Calculated properties

According to B3LYP-D4/C-PCM with no outer waters, [HfF3(OH)3]2- in aqueous media (S = 0 state in an octahedral environment) has a bond length from Hf to F of 2.062 Å and a bond length from Hf to hydroxide of 2.088 Å.